Calculated properties

Formula  Space group  Case  Functional  Remark  Surface formation energy [J m⁻²]
BaAuIn2Si  I4mm  (100) surface, 9.2 Å film  HSE06  doubtful: it includes the strain energy of another functional's geometry  0.68
ordered Rb<sub>0.5</sub>Na<sub>0.5</sub>HgBr<sub>3</sub>  R-3  (11-20)-oriented surface, 14.2 Å film  HSE12s+SOC  doubtful: it includes the strain energy of another functional's geometry  0.00
Zr<sub>3</sub>Au<sub>2</sub>Zn<sub>4</sub>  C2/m  (001)-oriented surface, 7.0 Å film  PBEsol  -  1.52
Pt<sub>5</sub>Ge<sub>2</sub>  C2/c  (001)-oriented surface, 11.1 Å film  PET-MAD-S 1.6 (machine-learned potential)  doubtful  1.82